Calculated properties

Calculations on C_Al–O_i in corundum (Al2O3) (charge -3, atom: C with 2 O at 1.25 to 1.28 Å and 1 Al at 1.86 Å, part of the defect) with r²SCAN yield a Bader charge of C (ground state) of 1.07 e.